Relaxed structures from a DFT study of Se on Si's site at the intrinsic stacking fault on (111) in SiC (F-43m)

They can include metastable forms, forms that only their symmetry keeps from distorting, and reference structures, such as a clean host or a free molecule. Many lattices were held, and may come from another functional. Learned potentials proposed many of the starting structures, and made any amorphous part.

A periodic cell with the fault and a point defect at one site (132 C, 1 Se and 131 Si atoms), relaxed in r2SCAN:
264
Lattice="9.2362 -5.3325 0 0 10.6651 0 0 0 27.6685" pbc="T T T"
C 7.694 -2.667 1.874
C 3.077 -0.001 1.874
C 6.155 -0.001 1.873
C 9.233 -0.001 1.874
C 1.537 2.666 1.874
C 4.616 2.665 1.874
C 7.695 2.666 1.875
C 3.077 5.331 1.873
C 6.156 5.332 1.875
C 9.235 5.332 1.873
C 1.537 7.998 1.875
C 4.616 7.998 1.875
Si 9.233 -3.555 2.5
Si 4.616 -0.889 2.5
Si 7.694 -0.889 2.501
Si 3.076 1.777 2.5
Si 6.155 1.776 2.5
Si 9.234 1.777 2.502
Si 1.536 4.444 2.5
Si 4.616 4.443 2.501
Si 7.696 4.444 2.5
Si 3.076 7.107 2.5
Si 6.156 7.109 2.502
Si 1.537 9.776 2.501
C 9.232 -3.554 4.385
C 1.539 -0.889 4.387
C 4.616 -0.889 4.386
C 7.692 -0.888 4.385
C 3.076 1.778 4.386
C 6.156 1.777 4.386
C 9.235 1.777 4.388
C 1.535 4.444 4.384
C 4.616 4.442 4.387
C 7.699 4.446 4.385
C 3.077 7.105 4.385
C 6.156 7.109 4.388
Si 7.696 -4.443 5.016
Si 6.156 -1.778 5.015
Si 9.232 -1.776 5.014
Si 1.534 0.893 5.011
Si 4.616 0.889 5.008
Si 7.695 0.889 5.015
Si 3.071 3.556 5.01
Si 6.162 3.556 5.006
Si 1.537 6.22 5.016
Si 4.617 6.22 5.015
Si 0 8.887 5.015
Si 3.079 8.881 5.006
C 7.697 -4.442 6.903
C 6.155 -1.779 6.901
C 9.231 -1.775 6.893
C 1.533 0.893 6.896
C 4.613 0.89 6.903
C 7.696 0.89 6.901
C 3.071 3.557 6.896
C 6.169 3.558 6.891
C 1.538 6.219 6.903
C 4.618 6.218 6.902
C 0.002 8.888 6.902
C 3.081 8.874 6.891
Si 7.698 -2.663 7.532
Si 0 0.001 7.531
Si 3.061 -0.01 7.477
Si 6.162 -0.003 7.526
Si 9.233 -0.004 7.532
Si 1.534 2.668 7.544
Si 4.617 2.686 7.477
Si 7.702 2.664 7.53
Si 3.077 5.331 7.531
Si 6.159 5.334 7.529
Si 1.538 7.995 7.529
Si 4.622 7.994 7.53
C 3.051 -0.15 9.347
C 4.733 2.764 9.347
C 9.228 -5.329 9.419
C 7.69 -2.668 9.42
C 6.166 -0.005 9.407
C 9.234 0.006 9.42
C 1.483 2.699 9.395
C 7.715 2.668 9.419
C 3.071 5.337 9.418
C 6.167 5.338 9.418
C 1.539 7.987 9.418
C 4.625 7.981 9.419
Si 6.165 -3.556 10.046
Si 7.704 -0.894 10.039
Si 0.01 1.788 10.039
Si 1.536 4.429 10.039
Si 7.696 4.444 10.048
Si 4.616 4.497 10.044
Si 0.004 7.103 10.046
Si 3.078 7.11 10.047
Si 1.491 9.75 10.044
Si 4.647 -0.91 10.056
Si 6.19 1.762 10.055
Se 3.482 1.544 10.205
C 9.226 -3.552 11.933
C 1.536 -0.884 11.931
C 4.614 -0.901 11.943
C 7.693 -0.887 11.933
C 6.165 1.786 11.943
C 4.612 4.444 11.931
C 7.693 4.446 11.935
C 1.532 4.45 11.933
C 0 7.113 11.934
C 3.075 7.111 11.935
C 6.154 7.108 11.934
C 3.052 1.792 12.092
Si 6.158 -1.783 12.57
Si 9.234 -1.777 12.566
Si 1.492 0.882 12.591
Si 4.647 0.872 12.584
Si 7.701 0.891 12.571
Si 3.061 3.599 12.59
Si 6.159 3.558 12.571
Si 9.229 3.553 12.568
Si 1.535 6.225 12.564
Si 4.616 6.228 12.568
Si 7.691 6.222 12.564
Si 3.077 8.884 12.571
C 7.695 -4.444 14.458
C 3.076 -1.777 14.462
C 6.158 -1.779 14.461
C 1.534 0.884 14.472
C 4.628 0.882 14.475
C 7.698 0.888 14.461
C 0 3.555 14.46
C 3.08 3.561 14.472
C 6.155 3.556 14.462
C 9.234 3.554 14.459
C 1.538 6.222 14.458
C 4.617 6.222 14.459
Si 6.157 -3.555 15.091
Si 9.231 -3.554 15.096
Si 4.62 -0.893 15.097
Si 7.697 -0.89 15.092
Si 3.082 1.775 15.093
Si 6.161 1.777 15.098
Si 1.535 4.446 15.095
Si 4.62 4.447 15.098
Si 7.695 4.444 15.091
Si 0 7.109 15.091
Si 3.077 7.11 15.091
Si 1.537 9.771 15.098
C 9.234 -3.555 16.984
C 4.617 -0.892 16.987
C 7.696 -0.889 16.983
C 3.078 1.777 16.983
C 6.159 1.778 16.987
C 1.537 4.444 16.984
C 4.619 4.444 16.986
C 7.697 4.443 16.982
C -0.001 7.11 16.982
C 3.078 7.108 16.982
C 6.157 7.109 16.982
C 1.538 9.774 16.986
Si 6.157 -1.779 17.61
Si 9.234 -1.778 17.61
Si 1.538 0.888 17.609
Si 4.618 0.887 17.609
Si 7.697 0.888 17.61
Si 3.078 3.554 17.609
Si 6.158 3.555 17.611
Si 9.235 3.554 17.61
Si 1.538 6.221 17.609
Si 4.617 6.221 17.61
Si 7.695 6.22 17.609
Si 3.078 8.885 17.611
C 6.157 -1.779 19.494
C 9.235 -1.779 19.494
C 1.538 0.888 19.493
C 4.617 0.888 19.493
C 7.696 0.887 19.494
C 3.078 3.554 19.493
C 6.157 3.554 19.494
C 9.235 3.554 19.494
C 1.538 6.22 19.493
C 4.617 6.221 19.494
C 7.695 6.22 19.493
C 3.077 8.886 19.494
Si 7.696 -2.668 20.121
Si 3.078 -0.001 20.121
Si 6.157 -0.001 20.121
Si 9.235 -0.001 20.121
Si 1.538 2.665 20.121
Si 4.617 2.665 20.121
Si 7.696 2.665 20.121
Si 3.077 5.332 20.121
Si 6.156 5.332 20.121
Si 9.235 5.331 20.121
Si 1.538 7.998 20.121
Si 4.617 7.998 20.122
C 7.695 -2.668 22.006
C 3.077 -0.001 22.006
C 6.156 -0.001 22.006
C 9.235 -0.001 22.006
C 1.538 2.665 22.006
C 4.617 2.665 22.006
C 7.695 2.665 22.007
C 3.077 5.331 22.006
C 6.156 5.331 22.006
C 9.235 5.331 22.006
C 1.538 7.997 22.006
C 4.617 7.998 22.007
Si 9.235 -3.556 22.633
Si 4.616 -0.89 22.633
Si 7.695 -0.89 22.633
Si 3.077 1.776 22.633
Si 6.156 1.776 22.633
Si 9.235 1.776 22.633
Si 1.538 4.442 22.633
Si 4.616 4.442 22.633
Si 7.695 4.442 22.633
Si 3.077 7.109 22.633
Si 6.156 7.109 22.633
Si 1.538 9.775 22.633
C 9.234 -3.557 24.518
C 4.616 -0.89 24.518
C 7.695 -0.89 24.518
C 3.077 1.776 24.517
C 6.155 1.776 24.518
C 9.234 1.776 24.518
C 1.537 4.442 24.518
C 4.616 4.442 24.518
C 7.695 4.442 24.518
C 3.077 7.108 24.518
C 6.155 7.108 24.518
C 1.537 9.775 24.518
Si 6.155 -1.779 25.145
Si 9.234 -1.779 25.145
Si 1.537 0.887 25.145
Si 4.616 0.887 25.145
Si 7.695 0.887 25.145
Si 3.077 3.553 25.145
Si 6.156 3.554 25.145
Si 9.234 3.554 25.145
Si 1.537 6.22 25.145
Si 4.616 6.22 25.145
Si 7.695 6.22 25.145
Si 3.077 8.886 25.145
C 6.155 -1.779 27.03
C 9.234 -1.779 27.031
C 1.537 0.888 27.03
C 4.616 0.888 27.03
C 7.694 0.888 27.03
C 3.076 3.554 27.03
C 6.155 3.554 27.031
C 9.234 3.554 27.031
C 1.537 6.22 27.031
C 4.616 6.22 27.031
C 7.694 6.22 27.031
C 3.076 8.886 27.031
Si 7.694 -2.667 27.657
Si 3.076 -0.001 27.657
Si 6.155 -0.001 27.656
Si 9.234 -0.001 27.657
Si 1.537 2.665 27.657
Si 4.616 2.665 27.657
Si 7.695 2.665 27.657
Si 3.077 5.331 27.657
Si 6.155 5.331 27.658
Si 9.234 5.332 27.657
Si 1.537 7.997 27.658
Si 4.616 7.997 27.657

A periodic cell with the fault and a point defect at one site (132 C, 1 Se and 131 Si atoms), relaxed in r2SCAN:
264
Lattice="9.2362 -5.3325 0 0 10.6651 0 0 0 27.6685" pbc="T T T"
C 7.695 -2.667 1.874
C 0 0 1.872
C 3.078 -0.001 1.874
C 6.155 0 1.872
C 9.234 0 1.874
C 1.538 2.665 1.874
C 4.617 2.665 1.874
C 7.697 2.666 1.874
C 3.078 5.33 1.872
C 6.157 5.332 1.874
C 1.538 7.997 1.874
C 4.617 7.997 1.874
Si 9.235 -3.555 2.498
Si 4.617 -0.891 2.498
Si 7.693 -0.888 2.498
Si 3.078 1.776 2.5
Si 6.157 1.777 2.498
Si 9.235 1.777 2.501
Si 1.537 4.443 2.498
Si 4.618 4.443 2.498
Si 7.698 4.444 2.498
Si 3.078 7.106 2.498
Si 6.156 7.109 2.501
Si 1.539 9.774 2.498
C 9.234 -3.554 4.384
C 4.616 -0.892 4.384
C 7.691 -0.887 4.383
C 3.078 1.777 4.39
C 6.158 1.779 4.384
C 9.235 1.777 4.389
C 1.536 4.443 4.384
C 4.62 4.443 4.384
C 7.701 4.446 4.383
C 3.078 7.103 4.383
C 6.157 7.109 4.389
C 1.539 9.773 4.384
Si 7.698 -4.444 5.014
Si 6.155 -1.777 5.014
Si 9.229 -1.775 5.004
Si 1.533 0.885 5.007
Si 4.623 0.885 5.007
Si 7.694 0.889 5.014
Si 3.078 3.56 5.007
Si 6.163 3.558 5.004
Si 1.539 6.219 5.014
Si 4.617 6.219 5.014
Si 0.001 8.888 5.014
Si 3.078 8.879 5.004
C 7.696 -4.443 6.903
C 6.155 -1.779 6.903
C 9.225 -1.772 6.885
C 1.526 0.881 6.894
C 4.63 0.88 6.894
C 7.696 0.889 6.903
C 3.078 3.569 6.894
C 6.167 3.56 6.885
C 1.537 6.22 6.903
C 4.618 6.22 6.903
C 0 8.886 6.903
C 3.078 8.874 6.885
Si 7.694 -2.667 7.525
Si 3.078 -0.006 7.489
Si 6.161 -0.004 7.527
Si 9.234 0.001 7.526
Si 1.534 2.668 7.489
Si 4.622 2.668 7.489
Si 7.698 2.666 7.525
Si 3.078 5.337 7.527
Si 6.158 5.333 7.525
Si 9.231 5.329 7.527
Si 1.538 7.996 7.525
Si 4.618 7.996 7.526
C 7.685 -2.663 9.416
C 3.078 -0.163 9.39
C 0.003 0.001 9.423
C 6.153 0.001 9.423
C 9.227 0.007 9.416
C 1.398 2.747 9.39
C 4.758 2.746 9.39
C 7.707 2.669 9.416
C 3.078 5.328 9.423
C 6.165 5.339 9.416
C 1.536 7.987 9.416
C 4.619 7.987 9.416
Se 3.078 1.777 9.548
Si 9.235 1.777 10.048
Si 6.157 7.109 10.048
Si 9.191 -3.564 10.076
Si 4.647 -0.924 10.077
Si 7.698 -0.891 10.054
Si 6.201 1.768 10.077
Si 7.694 4.442 10.054
Si 1.524 4.485 10.076
Si 4.632 4.486 10.077
Si 3.078 7.111 10.054
Si 1.509 9.741 10.077
C 9.233 -3.559 11.945
C 4.621 -0.89 11.945
C 7.698 -0.891 11.938
C 6.159 1.774 11.945
C 9.235 1.777 11.936
C 1.54 4.446 11.945
C 4.616 4.446 11.945
C 7.694 4.442 11.938
C 3.078 7.111 11.938
C 6.157 7.109 11.936
C 1.535 9.775 11.945
C 3.078 1.777 12.015
Si 3.078 -1.776 12.573
Si 6.159 -1.778 12.577
Si 1.553 0.896 12.571
Si 4.602 0.896 12.572
Si 7.697 0.885 12.577
Si 3.078 3.537 12.572
Si 0.001 3.553 12.573
Si 6.154 3.553 12.573
Si 9.232 3.554 12.577
Si 1.54 6.223 12.577
Si 4.616 6.223 12.577
Si 7.694 6.218 12.577
C 3.078 -1.777 14.462
C 6.159 -1.78 14.464
C 1.53 0.883 14.47
C 4.625 0.883 14.47
C 7.699 0.887 14.464
C 0 3.553 14.462
C 3.078 3.564 14.47
C 6.155 3.553 14.462
C 9.233 3.552 14.464
C 1.538 6.223 14.464
C 4.617 6.223 14.464
C 7.693 6.219 14.464
Si 9.235 -3.558 15.096
Si 4.619 -0.889 15.096
Si 7.698 -0.891 15.095
Si 3.078 1.777 15.084
Si 6.157 1.774 15.096
Si 9.235 1.777 15.096
Si 1.54 4.444 15.096
Si 4.615 4.444 15.096
Si 7.694 4.442 15.095
Si 3.078 7.111 15.095
Si 6.156 7.109 15.096
Si 1.536 9.776 15.096
C 9.234 -3.555 16.986
C 4.617 -0.892 16.986
C 7.695 -0.89 16.985
C 3.077 1.776 16.981
C 6.158 1.777 16.986
C 9.235 1.776 16.985
C 1.537 4.444 16.986
C 4.619 4.444 16.986
C 7.696 4.443 16.985
C 3.078 7.109 16.985
C 6.156 7.109 16.985
C 1.538 9.773 16.986
Si 6.156 -1.779 17.61
Si 9.235 -1.778 17.61
Si 1.539 0.888 17.607
Si 4.616 0.888 17.607
Si 7.696 0.888 17.61
Si 3.078 3.553 17.607
Si 6.157 3.554 17.61
Si 1.538 6.22 17.61
Si 4.617 6.22 17.61
Si 7.696 6.221 17.61
Si -0.001 8.886 17.61
Si 3.078 8.886 17.61
C 6.157 -1.779 19.495
C 9.235 -1.778 19.495
C 1.538 0.888 19.493
C 4.617 0.888 19.493
C 7.696 0.888 19.495
C 3.078 3.554 19.493
C 6.157 3.554 19.495
C 9.235 3.554 19.495
C 1.538 6.221 19.495
C 4.617 6.221 19.495
C 7.696 6.22 19.495
C 3.078 8.886 19.495
Si 7.696 -2.667 20.121
Si -0.001 -0.001 20.12
Si 3.078 -0.001 20.12
Si 6.156 -0.001 20.12
Si 1.539 2.665 20.12
Si 4.617 2.665 20.12
Si 7.696 2.665 20.121
Si -0.001 5.332 20.121
Si 3.078 5.331 20.12
Si 6.157 5.332 20.121
Si 1.538 7.998 20.121
Si 4.617 7.998 20.121
C 7.696 -2.667 22.007
C 3.078 -0.001 22.006
C 6.156 -0.001 22.007
C 1.538 2.665 22.006
C 4.617 2.665 22.006
C 7.696 2.665 22.007
C -0.001 5.332 22.007
C 3.078 5.332 22.007
C 6.157 5.332 22.007
C 1.538 7.998 22.007
C 4.617 7.998 22.007
C -0.001 10.664 22.007
Si 4.617 -0.89 22.632
Si 7.696 -0.89 22.632
Si -0.001 1.777 22.632
Si 3.078 1.777 22.632
Si 6.156 1.777 22.632
Si 9.235 1.777 22.632
Si 1.538 4.443 22.632
Si 4.617 4.443 22.632
Si 7.696 4.443 22.632
Si 3.078 7.109 22.632
Si 6.157 7.109 22.632
Si 1.539 9.776 22.632
C 9.235 -3.556 24.518
C 4.617 -0.89 24.518
C 7.696 -0.89 24.518
C 3.078 1.776 24.517
C 6.156 1.777 24.518
C 9.235 1.777 24.518
C 1.538 4.443 24.518
C 4.617 4.443 24.518
C 7.696 4.443 24.518
C 3.078 7.109 24.518
C 6.156 7.109 24.518
C 1.538 9.775 24.518
Si 6.156 -1.778 25.144
Si 9.235 -1.778 25.144
Si 1.538 0.888 25.144
Si 4.617 0.888 25.143
Si 7.696 0.888 25.144
Si 3.078 3.554 25.144
Si 6.156 3.554 25.144
Si 9.235 3.554 25.144
Si 1.538 6.22 25.144
Si 4.617 6.22 25.144
Si 7.696 6.22 25.144
Si 3.078 8.887 25.144
C 6.156 -1.779 27.03
C 9.235 -1.779 27.031
C 1.538 0.888 27.03
C 4.617 0.888 27.03
C 7.695 0.888 27.03
C 3.077 3.554 27.03
C 6.156 3.554 27.031
C 9.235 3.554 27.03
C 1.538 6.22 27.03
C 4.617 6.22 27.03
C 7.696 6.22 27.03
C 3.077 8.886 27.031
Si 7.695 -2.667 27.656
Si 3.078 -0.001 27.656
Si 6.156 -0.001 27.655
Si 9.235 -0.001 27.656
Si 1.538 2.665 27.656
Si 4.617 2.665 27.656
Si 7.696 2.665 27.656
Si 3.078 5.331 27.655
Si 6.157 5.332 27.656
Si 1.538 7.997 27.656
Si 4.617 7.997 27.656
Si -0.001 10.664 27.655

A periodic cell with the fault and a point defect at one site (132 C, 1 Se and 131 Si atoms), relaxed in r2SCAN:
264
Lattice="9.2362 -5.3325 0 0 10.6651 0 0 0 27.6685" pbc="T T T"
C 3.079 -0.16 1.849
C 1.402 2.746 1.85
C 4.756 2.746 1.849
C 7.686 -2.663 1.874
C 0.004 0.002 1.882
C 6.154 0.002 1.883
C 9.228 0.007 1.874
C 7.708 2.67 1.874
C 3.079 5.328 1.882
C 6.166 5.34 1.874
C 1.537 7.987 1.874
C 4.62 7.987 1.874
Se 3.079 1.777 2.029
Si 6.158 -3.555 2.507
Si 9.192 -3.564 2.536
Si 4.648 -0.924 2.536
Si 7.7 -0.89 2.513
Si 6.202 1.769 2.536
Si 7.695 4.442 2.513
Si 1.524 4.486 2.536
Si 4.633 4.487 2.536
Si 0 7.11 2.507
Si 3.079 7.113 2.513
Si 1.51 9.742 2.536
C 6.157 -3.555 4.396
C 9.234 -3.558 4.404
C 4.622 -0.889 4.404
C 7.699 -0.89 4.397
C 6.16 1.775 4.404
C 1.541 4.447 4.404
C 4.617 4.447 4.404
C 7.695 4.443 4.397
C 0 7.11 4.396
C 3.079 7.112 4.397
C 1.536 9.776 4.404
C 3.079 1.777 4.472
Si 3.079 -1.775 5.026
Si 6.161 -1.777 5.032
Si 1.551 0.895 5.028
Si 4.606 0.895 5.028
Si 7.698 0.886 5.032
Si 3.079 3.542 5.028
Si 0.002 3.554 5.026
Si 6.155 3.554 5.027
Si 9.233 3.555 5.032
Si 1.541 6.224 5.032
Si 4.616 6.224 5.032
Si 7.695 6.218 5.032
C 3.079 -1.776 6.912
C 6.16 -1.779 6.914
C 1.532 0.884 6.921
C 4.626 0.884 6.921
C 7.699 0.887 6.915
C 0.001 3.554 6.912
C 3.079 3.564 6.921
C 6.156 3.554 6.912
C 9.234 3.554 6.915
C 1.54 6.224 6.915
C 4.618 6.224 6.914
C 7.695 6.22 6.915
Si 4.618 -2.664 7.541
Si 7.698 -2.667 7.541
Si 3.079 0.003 7.54
Si 6.159 -0.001 7.543
Si 1.542 2.665 7.54
Si 4.615 2.665 7.54
Si 7.695 2.665 7.541
Si 0.002 5.332 7.541
Si 3.079 5.334 7.543
Si 6.156 5.332 7.541
Si 9.235 5.332 7.543
Si 1.539 8.001 7.541
C 4.618 -2.665 9.426
C 7.698 -2.667 9.426
C 3.079 0 9.427
C 6.16 -0.001 9.429
C 1.539 2.666 9.427
C 4.618 2.667 9.427
C 7.696 2.666 9.426
C 0.001 5.332 9.426
C 3.079 5.336 9.429
C 6.156 5.332 9.426
C 9.234 5.331 9.429
C 1.539 8 9.426
Si 6.158 -3.555 10.051
Si 1.539 -0.888 10.052
Si 4.619 -0.888 10.052
Si 7.698 -0.889 10.053
Si 0 1.777 10.052
Si 3.079 1.778 10.051
Si 6.157 1.777 10.052
Si 1.54 4.444 10.052
Si 4.617 4.444 10.052
Si 7.695 4.443 10.053
Si 0 7.11 10.051
Si 3.079 7.112 10.053
C 6.157 -3.555 11.936
C 1.539 -0.888 11.937
C 4.618 -0.888 11.937
C 7.698 -0.889 11.938
C 0 1.778 11.937
C 3.079 1.778 11.937
C 6.158 1.778 11.937
C 1.539 4.444 11.937
C 4.618 4.444 11.937
C 7.696 4.444 11.938
C 0 7.11 11.936
C 3.079 7.111 11.938
Si 7.697 -4.444 12.568
Si 3.079 -1.777 12.568
Si 6.158 -1.777 12.567
Si 1.539 0.889 12.568
Si 4.618 0.889 12.568
Si 7.697 0.889 12.567
Si 0 3.555 12.568
Si 3.079 3.555 12.568
Si 6.157 3.555 12.568
Si 1.539 6.222 12.567
Si 4.618 6.222 12.567
Si 0 8.888 12.567
C 7.697 -4.444 14.458
C 3.079 -1.777 14.458
C 6.158 -1.778 14.457
C 1.54 0.889 14.457
C 4.618 0.889 14.457
C 7.697 0.889 14.457
C 0 3.555 14.458
C 3.079 3.555 14.458
C 6.157 3.555 14.458
C 1.539 6.221 14.457
C 4.618 6.221 14.457
C 0 8.888 14.457
Si 6.158 -3.555 15.087
Si 1.539 -0.889 15.087
Si 4.618 -0.889 15.087
Si 7.697 -0.889 15.087
Si 0 1.777 15.087
Si 3.079 1.777 15.087
Si 6.158 1.778 15.087
Si 1.54 4.444 15.087
Si 4.618 4.444 15.087
Si 7.697 4.444 15.087
Si 0 7.11 15.087
Si 3.079 7.11 15.087
C 6.158 -3.556 16.977
C 1.54 -0.889 16.977
C 4.619 -0.889 16.977
C 7.697 -0.889 16.977
C 0.001 1.777 16.977
C 3.079 1.777 16.977
C 6.158 1.777 16.977
C 1.54 4.443 16.977
C 4.619 4.443 16.977
C 7.697 4.443 16.977
C 0 7.109 16.977
C 3.079 7.109 16.977
Si 7.697 -4.444 17.602
Si 3.079 -1.778 17.602
Si 6.158 -1.778 17.602
Si 1.54 0.888 17.602
Si 4.618 0.888 17.602
Si 7.697 0.888 17.602
Si 0 3.554 17.602
Si 3.079 3.554 17.602
Si 6.158 3.554 17.602
Si 1.54 6.221 17.602
Si 4.619 6.221 17.602
Si 0.001 8.887 17.602
C 7.698 -4.445 19.487
C 3.08 -1.779 19.487
C 6.158 -1.778 19.487
C 1.54 0.888 19.487
C 4.618 0.888 19.486
C 7.697 0.888 19.487
C 0.001 3.554 19.488
C 3.079 3.554 19.487
C 6.158 3.554 19.488
C 1.54 6.22 19.487
C 4.619 6.22 19.487
C 0.001 8.887 19.487
Si 4.619 -2.668 20.114
Si 7.697 -2.667 20.114
Si 0.001 -0.001 20.113
Si 3.079 -0.001 20.114
Si 6.158 -0.001 20.113
Si 1.54 2.665 20.114
Si 4.619 2.665 20.114
Si 7.698 2.665 20.114
Si 0 5.332 20.114
Si 3.079 5.331 20.113
Si 6.159 5.332 20.114
Si 1.54 7.997 20.114
C 7.696 -2.666 22
C 0.002 0 21.998
C 3.079 -0.001 22
C 6.157 0 21.998
C 1.54 2.665 22
C 4.618 2.665 22
C 7.698 2.666 22
C -0.001 5.332 22
C 3.079 5.33 21.998
C 6.159 5.332 22
C 1.54 7.997 22
C 4.619 7.997 22
Si 6.158 -3.556 22.627
Si 4.618 -0.89 22.624
Si 7.695 -0.888 22.624
Si 0 1.777 22.624
Si 3.079 1.777 22.627
Si 6.158 1.778 22.624
Si 1.539 4.443 22.624
Si 4.62 4.443 22.624
Si 7.7 4.444 22.624
Si 0 7.109 22.627
Si 3.079 7.107 22.624
Si 1.54 9.775 22.624
C 6.158 -3.556 24.515
C 9.235 -3.554 24.51
C 4.617 -0.892 24.51
C 7.692 -0.887 24.509
C 3.079 1.777 24.516
C 6.159 1.779 24.51
C 1.537 4.443 24.51
C 4.621 4.443 24.51
C 7.702 4.446 24.509
C 0 7.109 24.515
C 3.079 7.104 24.509
C 1.541 9.773 24.51
Si 7.699 -4.444 25.14
Si 6.156 -1.777 25.14
Si 9.23 -1.774 25.131
Si 1.534 0.885 25.134
Si 4.624 0.885 25.134
Si 7.695 0.889 25.14
Si 3.079 3.561 25.134
Si 6.164 3.558 25.131
Si 1.54 6.219 25.14
Si 4.618 6.219 25.14
Si 0.002 8.888 25.14
Si 3.079 8.879 25.131
C 7.697 -4.443 27.03
C 6.156 -1.778 27.03
C 9.226 -1.772 27.013
C 1.528 0.882 27.022
C 4.63 0.881 27.022
C 7.697 0.89 27.03
C 3.079 3.568 27.022
C 6.168 3.561 27.013
C 1.538 6.22 27.03
C 4.619 6.22 27.03
C 0.001 8.887 27.03
C 3.079 8.875 27.013
Si 3.079 -0.005 27.617
Si 1.535 2.668 27.617
Si 4.622 2.668 27.616
Si 7.694 -2.666 27.653
Si 6.162 -0.003 27.654
Si 9.235 0.001 27.653
Si 7.699 2.667 27.653
Si 3.079 5.337 27.654
Si 6.159 5.334 27.653
Si 9.232 5.33 27.654
Si 1.539 7.996 27.653
Si 4.619 7.996 27.653
